Calculated properties

- Ru/Rh interphase boundary with (0001)_hcp and (111)_fcc contact planes, from bottom to top, strain no more than 0.3%, close-packed rows aligned: r2SCAN + Landauer transport (remark: this method missed its lab check; an idealized interface; it has moments that may be an artifact) Sharvin-corrected specific resistance 0.340 fΩ m², average reflection probability R for electrons incident from the lower Ru side 31.4 %, mean electron reflection probability for incidence from the upper Rh 47.3 %, Landauer conductance per unit area 1.156 ×10¹⁵ S/m²
- Ni-rich (1 1 1) antiphase boundary with displacement vector 1/2[1 -1 1] in CsCl-type NiAl: PBEsol + Landauer transport (remark: the same calculation in r2SCAN missed its lab check on pure metals' clean boundaries) Sharvin-corrected specific resistance 0.283 fΩ m², 1 − T̄ (T̄ = mean electron transmission probability) 23.4 %, Landauer conductance per unit area 0.8288 ×10¹⁵ S/m²
- Cu substituting for Al at the asymmetric 31° grain boundary (-5 -3 4)/(-3 2 1) in θ-CuAl2, antisite coverage 3.63 atoms/nm², most stable arrangement identified: PBEsol + Landauer transport (remark: the same calculation in r2SCAN missed its lab check on pure metals' clean boundaries) Sharvin-corrected specific resistance 1.05 fΩ m², ⟨R⟩ for electrons impinging from the (-5 -3 4) grain 51.5 %, ⟨R⟩ for electrons impinging from the (-3 2 1) grain 49.9 %, Landauer conductance per unit area 0.4830 ×10¹⁵ S/m²
- fcc Rh(111)/Si/fcc Rh(111) junction with 7.1 Si atoms per nm², bottom-to-top order, close-packed directions parallel, both leads aligned: r2SCAN + Landauer transport (remark: this method missed its lab check on sharp joins of pure metals; an idealized interface; it has moments that may be an artifact) Sharvin-corrected specific resistance 0.495 fΩ m², 1 − T̄ (T̄ = mean electron transmission probability) 51.8 %, Landauer conductance per unit area 1.047 ×10¹⁵ S/m²
- the Si-terminated fluorite NiSi2(111) / 8 C atoms per nm² / Si-terminated fluorite NiSi2(111) junction, listed from the bottom up, close-packed rows parallel, the two leads aligned: LAK + Landauer transport (remark: the same calculation in r2SCAN missed its lab check on sharp joins of pure metals; an idealized interface; a lower structure may exist) Sharvin-corrected specific resistance 3.53 fΩ m², 1 − T̄ (T̄ = mean electron transmission probability) 66.1 %, Landauer conductance per unit area 0.1871 ×10¹⁵ S/m²
- bcc Mo(110)/melt-quenched MoO3/bcc Mo(110) junction with a MoO3 thickness of about 7 Å, mean of 3 small-cell samples, bottom→top, close-packed rows parallel: r2SCAN + Landauer transport (remark: this method missed its lab check on sharp joins of pure metals; a learned potential made the glass; the film has reacted with the leads) Sharvin-corrected specific resistance 13.9 fΩ m²
- Σ3 CSL asymmetric tilt boundary in bcc W (GB planes (44-5) and (-2-27), rotation axis [1-10]): PBEsol + Landauer transport (remark: the same calculation in r2SCAN missed its lab check) Sharvin-corrected specific resistance 1.07 fΩ m², ⟨R⟩ for electrons impinging from the (44-5) grain 49.5 %, ⟨R⟩ for electrons impinging from the (-2-27) grain 50.5 %, Landauer conductance per unit area 0.4686 ×10¹⁵ S/m²
- Σ33 (441)[1-10] symmetric tilt grain boundary in fcc Ir: LAK + Landauer transport (remark: the same calculation in r2SCAN missed its lab check; may include another fault beside the boundary) Sharvin-corrected specific resistance 0.676 fΩ m², 1 − T̄ (T̄ = mean electron transmission probability) 57.1 %, Landauer conductance per unit area 0.8442 ×10¹⁵ S/m²
- Ir(111) (fcc)/IrAl(110) (CsCl-type) contact, bottom-up layer order, 15:8 surface-cell ratio, up to 1.9% applied strain, close-packed rows parallel: r2SCAN + Landauer transport (remark: this method missed its lab check on sharp joins of pure metals; an idealized interface) Sharvin-corrected specific resistance 4.55 fΩ m², average reflection probability R for electrons incident from the lower Ir side 91.5 %, mean electron reflection probability, upper IrAl side 50.8 %, Landauer conductance per unit area 0.1564 ×10¹⁵ S/m²
- the asymmetric 48.9° grain boundary (1 -4 0)/(-10 -2 7) (Σ51) in bcc Nb: PBEsol + Landauer transport (remark: the same calculation in r2SCAN missed its lab check; may depend on the cell's size; a form of nearly equal energy has another resistance) Sharvin-corrected specific resistance 0.712 fΩ m², ⟨R⟩ for electrons impinging from the (1 -4 0) grain 58.4 %, ⟨R⟩ for electrons impinging from the (-10 -2 7) grain 57.2 %, Landauer conductance per unit area 0.8111 ×10¹⁵ S/m²
- fcc Cu [111]-tilt asymmetric GB (-5 9 -4)/(-18 7 11) (56.4°): r2SCAN + Landauer transport (remark: this method missed its lab check; a lower structure may exist; may depend on the cell's size; may not be converged) Sharvin-corrected specific resistance 0.155 fΩ m², ⟨R⟩ for electrons impinging from the (-5 9 -4) grain 14.7 %, ⟨R⟩ for electrons impinging from the (-18 7 11) grain 15.2 %, Landauer conductance per unit area 0.9638 ×10¹⁵ S/m²
- Σ5 (001) twist grain boundary in fcc Al: r2SCAN + Landauer transport (remark: this method missed its lab check) Sharvin-corrected specific resistance 0.282 fΩ m², 1 − T̄ (T̄ = mean electron transmission probability) 29.3 %, Landauer conductance per unit area 1.037 ×10¹⁵ S/m²
- Al-terminated θ-CuAl2(110) / 1 atomic plane of rock-salt TiN(001) / Al-terminated θ-CuAl2(110) junction, stacking sequence from the bottom, 5:12:5 surface-cell match, coherency strain at most 2.8%, relative azimuthal rotation of close-packed rows between neighbours 16° then 16°: PBEsol + Landauer transport (remark: the same calculation in r2SCAN missed its lab check on sharp joins of pure metals; an idealized interface) Sharvin-corrected specific resistance 1.86 fΩ m², 1 − T̄ (T̄ = mean electron transmission probability) 63.2 %, Landauer conductance per unit area 0.3400 ×10¹⁵ S/m²
- the Σ3 (55-1)/(117)[1-10] asymmetric tilt grain boundary in fcc Au: PBEsol with spin–orbit coupling + Landauer transport (remark: the same calculation in r2SCAN missed its lab check) Sharvin-corrected specific resistance 0.191 fΩ m², ⟨R⟩ for electrons impinging from the (55-1) grain 15.3 %, ⟨R⟩ for electrons impinging from the (117) grain 13.6 %, Landauer conductance per unit area 0.7565 ×10¹⁵ S/m²
- Σ17 (530)[001] symmetric tilt grain boundary in CsCl-type RhAl: r2SCAN + Landauer transport (remark: this method missed its lab check on pure metals' clean boundaries) Sharvin-corrected specific resistance 3.41 fΩ m², 1 − T̄ (T̄ = mean electron transmission probability) 59.5 %, Landauer conductance per unit area 0.1743 ×10¹⁵ S/m²
- Al-terminated θ-CuAl2(110) / about 5 Å of melt-quenched TaN / Al-terminated θ-CuAl2(110) junction, minimum-energy sample out of 3 small ones, bottom layer first, close-packed directions ∥: r2SCAN + Landauer transport (remark: this method missed its lab check on sharp joins of pure metals; a learned potential made the glass; the film has reacted with the leads) Sharvin-corrected specific resistance 3.19 fΩ m², 1 − T̄ (T̄ = mean electron transmission probability) 73.9 %, Landauer conductance per unit area 0.2317 ×10¹⁵ S/m²
- asymmetric 81° grain boundary (5 -2 2)/(-9 5 -6) in L10 TiAl: r2SCAN + Landauer transport (remark: this method missed its lab check on pure metals' clean boundaries; without spin, though a magnetic state lies lower) Sharvin-corrected specific resistance 1.54 fΩ m², ⟨R⟩ for electrons impinging from the (5 -2 2) grain 56.9 %, ⟨R⟩ for electrons impinging from the (-9 5 -6) grain 56.7 %, Landauer conductance per unit area 0.3696 ×10¹⁵ S/m²
- two hcp ruthenium(0001) electrodes joined by 12.3 boron atoms per square nanometre, stacking from bottom to top, close-packed rows parallel: r2SCAN + Landauer transport (remark: this method missed its lab check on sharp joins of pure metals; an idealized interface) Sharvin-corrected specific resistance 0.625 fΩ m², 1 − T̄ (T̄ = mean electron transmission probability) 51.5 %, Landauer conductance per unit area 0.8236 ×10¹⁵ S/m²
- Σ37 (743)[-111] symmetric tilt grain boundary in bcc Mo: PBEsol + Landauer transport (remark: the same calculation in r2SCAN missed its lab check) Sharvin-corrected specific resistance 0.717 fΩ m², 1 − T̄ (T̄ = mean electron transmission probability) 47.0 %, Landauer conductance per unit area 0.6560 ×10¹⁵ S/m²
- bcc W(110) / Rh2Si-terminated MnP-type RhSi(101) junction, written bottom/top, 11:3 surface unit cells matched, mismatch strain up to 2.2%, each crystal twisted by 4° from the previous one (close-packed rows): r2SCAN + Landauer transport (remark: this method missed its lab check on sharp joins of pure metals; an idealized interface; may not be converged; sensitive to the cell, as the crystal has few channels) Sharvin-corrected specific resistance 5.68 fΩ m², average reflection probability R for electrons incident from the lower W side 85.7 %, mean electron reflection probability, upper RhSi side 43.1 %, Landauer conductance per unit area 0.1135 ×10¹⁵ S/m²
- the Σ9 (111)/(-1-15)[1-10] asymmetric tilt grain boundary in rock-salt TiN: r2SCAN + Landauer transport (remark: this method missed its lab check on pure metals' clean boundaries; a lower structure may exist; may not be converged) Sharvin-corrected specific resistance 1.73 fΩ m², ⟨R⟩ for electrons impinging from the (111) grain 70.1 %, ⟨R⟩ for electrons impinging from the (-1-15) grain 66.6 %, Landauer conductance per unit area 0.3948 ×10¹⁵ S/m²
- B20 CoSi(001) / 7 atomic planes of Ta-terminated rock-salt TaN(111) / B20 CoSi(001) junction, stacking sequence from the bottom, 5:12:5 surface-cell match, coherency strain at most 2.7%, relative azimuthal rotation of close-packed rows between neighbours 7° then 7°: PBEsol + Landauer transport (remark: the same calculation in r2SCAN missed its lab check on sharp joins of pure metals; an idealized interface; may not be converged; sensitive to the cell, as the crystal has few channels; its magnetic state is unsure) Sharvin-corrected specific resistance 31.3 fΩ m², 1 − T̄ (T̄ = mean electron transmission probability) 71.1 %, Landauer conductance per unit area 0.02275 ×10¹⁵ S/m²
- Σ3 (552)/(112)[1-10] asymmetric tilt grain boundary in CsCl-type IrAl: PBEsol + Landauer transport (remark: the same calculation in r2SCAN missed its lab check on pure metals' clean boundaries; may not be converged) Sharvin-corrected specific resistance 6.05 fΩ m², 1 − T̄ (T̄ = mean electron transmission probability) 66.4 %, Landauer conductance per unit area 0.1097 ×10¹⁵ S/m²
- bcc Mo(110) / 1 atomic plane of rock-salt TiN(001) / bcc Mo(110) junction, stacking sequence from the bottom, 7:5:7 surface-cell match, coherency strain at most 2.6%, relative azimuthal rotation of close-packed rows between neighbours 9° then 9°: LAK + Landauer transport (remark: the same calculation in r2SCAN missed its lab check on sharp joins of pure metals; an idealized interface; a layer is distorted or partly rebuilt) Sharvin-corrected specific resistance 1.45 fΩ m², 1 − T̄ (T̄ = mean electron transmission probability) 62.9 %, Landauer conductance per unit area 0.4351 ×10¹⁵ S/m²